Computed values

Calculations on the etch step (*O)3SiF + Cl2(g) → (*O)2SiClF + *OCl (Cl2 breaking the Si-O back bond) on hydroxylated (101) face of α-cristobalite (SiO2) bearing 4.9 Q³ silanols per nm² (cell area 1.63 nm²) with rev-vdW-DF2//r2SCAN+rVV10 (remark: r2SCAN+rVV10 missed its lab check on barriers; a lower path may exist) yield a barrier height ΔE‡ above the adsorbed pre-reaction complex of 3.24 eV, a transition-state energy relative to the separated reactants of 2.88 eV, a reverse barrier of 0.95 eV and an effective barrier (largest energy rise from an earlier to a later state along the pathway) of 3.24 eV.
Calculations on TiI4* → TiI3* + I* on Si-terminated C54-TiSi2(111) with preadsorbed CH3 at 8.8 nm⁻² (supercell area of 1.36 nm²) with harmonic transition-state theory on r2SCAN+rVV10//rev-vdW-DF2 (remark: the same calculation in rev-vdW-DF2 missed its lab check on clean surfaces' barriers; the surface itself rearranges; the layer rearranges into a higher form than its reference, and a lower one may exist; may include a further rebuilding of the surface; may be too fast, as any rise to the separated fragments isn't counted) yield a decadic logarithm of the forward rate coefficient in s⁻¹ at 200 °C of -0.7, a decadic logarithm of the forward rate coefficient in s⁻¹ at 300 °C of 1.5, a decadic logarithm of the forward rate coefficient in s⁻¹ at 400 °C of 3.1 and a log10 of the probability of reaction per impinging gas molecule at 300 °C, provided the layer does not block it of -10.0.
With LAK on r2SCAN geometries, we obtain for heavily doped GaSb (F-43m) with 3.12% substitution of Ga by Be ([Be] = 5.5×10²⁰ cm⁻³) (ordered neutral dopants, r2SCAN+rVV10 lattice parameters of the pristine host, spin-orbit coupling neglected) (remark: the same calculation in HSE06 missed its lab check) a band-filling shift of the absorption edge for as many holes in the rigid bands of the dopant-free host of 0.471 eV, an optical effective mass of the undoped host at the same hole concentration in the rigid-band approximation of 0.325 mₑ and an unscreened intraband plasma energy ħω_p of the dopant-free host with the Fermi level rigidly shifted to the same hole density of 1.53 eV.
With r2SCAN on r2SCAN+rVV10 geometries, we obtain for the reaction Sr-O + HCl → Sr-Cl + H-O of one molecule with one Sr-O bond in amorphous SrTiO3 (lowest found in a search over such bonds) (remark: the same calculation in r2SCAN+rVV10 missed its lab check on reaction energies; a learned potential made the glass; the search is unsure in glasses with a metal; the attacked bond doesn't fully break) a net reaction energy E_rxn (reference: molecule in vacuum and empty glass matrix, negative values favorable) of -1.73 eV.
With r2SCAN+rVV10, we obtain for the etch step F2(g) → F (on a further Si) + F (on the site's neighbour Ge and a further Ge), with the surface's Ge-Ge parted (the first reaction of F2 near the Si-Ge back bond of (*Ge)2(*GeF)SiF) on fluorine-passivated Si0.5Ge0.5(100)-2×1 surface with a single F bonded to every dimer atom (at a site with one Si that starts bonded to F at 1.59, Ge at 2.38, Ge at 2.39 and Ge at 2.46 Å, 1.22 nm² cell) (remark: one random arrangement of the alloy) a TS bond distance of the F–F bond cleaved in the reaction of 1.45 angstrom.
With PBEsol ΔSCF on r2SCAN+rVV10 geometries, we obtain for an N atom (bonded to 3 Si) of intact adsorbed trisilylamine on clean monoclinic HfO2(001) slab (coverage = 0.95/nm2) (remark: its lab check passed, but had no case like this; the surface is metastable, as it has a lower form; at best metastable, as a reacted form is lower; a bond of the surface opens) a N 1s core ionization energy (relative to the vacuum level of the surface with no adsorbate, calibrated using one experimental peak) of 403.43 eV.
Calculations on the reaction Si-O + CH3OH → Si-OCH3 + H-O of one molecule with one Si-O bond in amorphous phase of HfSiO4 (at the TS, attacked Si[4O] on a representative 1.66 Å bond, leaving O[1Si, 2Hf] at 100° and 101° to the bond) with r2SCAN+rVV10 (remark: a learned potential made the glass; the highest of 2 saddles; a higher saddle may lie on the way) yield a magnitude of the imaginary frequency with all other glass atoms fixed of 951 1/cm, a Si–O distance for the scissile bond (attacked to departing atom) of 1.78 angstrom, a separation between the Si under attack and the incoming molecule's O of 1.83 angstrom, an O(molecule)–H(transferred) distance of 1.38 angstrom and an interatomic distance between the departing O and the migrating H of 1.09 angstrom.
Calculations on the reaction Ru(C2H5)Cp(CO)2* → Ru(C2H5)(CO)2* + (Cp)* on Ru(10-15) precovered with 8.9 NH per nm² (supercell area of 1.69 nm²) with harmonic transition-state theory on RPBE//rev-vdW-DF2 (remark: the barrier may be too high, as the path starts above the reactants' lowest state; only an estimate, as no saddle converged; may be too fast, as any rise to the separated fragments isn't counted; the reactant is unbound in this method, so this means little) yield a decadic logarithm of the forward rate coefficient in s⁻¹ at 200 °C of -4.3, a decadic logarithm of the forward rate coefficient in s⁻¹ at 300 °C of -0.8 and a decadic logarithm of the forward rate coefficient in s⁻¹ at 400 °C of 1.7.